Calculations on Sn diffusion by exchange with a vacancy in NiAl in Pm$\bar{3}$m (on Al's site, paired with a vacancy of Al) with RPBE on r2SCAN geometries (remark: not checked against measurements) yield a binding energy of the solute–vacancy pair (positive values mean binding) of 0.51 eV.
Calculations on the NH$_3$–TiSi$_2$(131) adsorption system (Strukturbericht C54 substrate, Si/Ti termination, Miller indices in the a < b < c setting) with r2SCAN+rVV10//rev-vdW-DF2 (remark: the same calculation in rev-vdW-DF2 missed its lab check on binding energies) yield a harmonic free energy of adsorption at 10 Pa and 200 °C of -0.48 eV, a harmonic free energy of adsorption at 10 Pa and 300 °C of -0.27 eV and a harmonic free energy of adsorption at 10 Pa and 400 °C of -0.06 eV.
With r2SCAN+rVV10//rev-vdW-DF2, we obtain for the loss of one H atom from adsorbed HCO to the Rh(211) surface, leaving CO* and H* (remark: the same calculation in rev-vdW-DF2 missed its lab check; the slab's lower magnetic state isn't used) an E$_a$ from the adsorbed reactant of 0.09 eV.
Calculations on one W atom on free-standing graphene with a divacancy (at the transition state for passing through) with r2SCAN+rVV10 yield a magnitude of z relative to the sheet midplane of 0.16 Å, a Bader effective charge of W, positive for electron loss of 1.71 e, a site-projected moment of W (Hirshfeld scheme) of 1.61 μ_B, a total magnetic moment of 2 μ_B, a shortest W-C distance of 1.93 Å and a distortion energy of the sheet of 3.43 eV.
With rev-vdW-DF2, we obtain for the reaction CH3C(N)NC* → CH3CN* + CN* on Ir(111) (remark: this method missed its lab check) an E$_a$ from the adsorbed reactant of 0.96 eV.
Calculations on an O atom (bonded to 2 In and 1 Ga; to 3 In and 1 Ga without the defect; 3.43 Å from the defect) at interstitial H (charge -1; as H on metal; nearest metals In at 1.9 Å, Zn at 1.9 Å, Zn at 2.4 Å, In at 2.5 Å and Ga at 3.2 Å) in amorphous oxide with a metal composition of In:Ga:Zn = 5:1:6 with HSE06 on r2SCAN geometries (remark: such values missed their lab check; a learned potential made the glass; usually not the lowest form at this charge) yield a ¹⁷O QCC (C_Q) of -3.64 MHz.
With r²SCAN, we obtain for an O atom (neighbours Ga at 1.95 Å (which has 4 O), Ga at 1.99 Å (5 O), Zn at 2.01 Å (4 O), In at 2.23 Å (5 O)) in amorphous InGaZnO$_4$ cooled from the melt at 270 K/ps (defect-free, quenched sample 4) (remark: not checked against measurements; a learned potential made the glass) an O 1s XPS binding energy shift (initial-state approximation) referenced to the mean of all O sites in the defect-free film of 0.07 eV.
Calculations on an In atom (bonded to 5 O; 3.63 Å from the defect) at an O vacancy (charge 0; the missing O was bonded to 3 In; nearest metals In at 1.8 Å, In at 2.3 Å, In at 2.3 Å, In at 3.1 Å and In at 3.6 Å) in amorphous oxide with a metal composition of In:Ga:Zn = 10:1:1 with LAK on r2SCAN geometries (remark: such values missed their lab check, which had only other elements; a learned potential made the glass; it may ionize in a larger cell) yield an indium-115 quadrupolar coupling C_Q of -125 MHz.